First-principles data

Formula, Symmetry, System, Method, Remark, Number of unpaired electrons per defect of charge +3, Number of unpaired electrons per defect of charge +2, Number of unpaired electrons per defect of charge 0, "Local magnetic moment on the Rh atom in charge state +2, within its PAW sphere [μ_B]", "Local magnetic moment on the Rh atom in charge state 0, within its PAW sphere [μ_B]"
MgZnO2, Pmc2_1, "Rh-on-Mg substitution (Rh_{Mg}), ordered phase of the alloy", r²SCAN, the spin is unsure, 0.0, 1, 3, 0.62, 2.26